First-principles data

With optB86b-vdW, we obtain for HfGeSi4N8 (Pm) (remark: doubtful: it includes the strain energy of another functional's geometry) an enthalpy of mixing ΔH_mix from the Pm end members GeSi2N4 and HfSi2N4 of 22.21 meV atom⁻¹.